First-principles data

Task: estimate the r2SCAN molecular dynamics result for the recoil ejection of HfF4 from the surface of rearranged form of bare monoclinic HfO2(001), then modified (O replaced by 2 F: 5.7 per nm²) (kick along the outward normal to the group HfF4 as a whole with ligands that it shared with its neighbours, which has 3 Hf-O and 3 F-Hf bonds to the surface and whose Hf lies 1.69 Å below the highest atom, 1.06 nm² cell at 0 K, one trajectory after a recoil of 11.91 eV) (remark: may be off, as the trajectory didn't conserve energy well).
Answer: force pulling the HfF4 back (at 20.04 fs) 5.70 eV/Å, force pulling the HfF4 back (at 38.04 fs) 4.90 eV/Å, force pulling the HfF4 back (at 62.04 fs) 4.17 eV/Å, force pulling the HfF4 back (at 89.04 fs) 2.54 eV/Å, force pulling the HfF4 back (at 123.65 fs) 0.91 eV/Å and force pulling the HfF4 back (at 164.52 fs) 1.47 eV/Å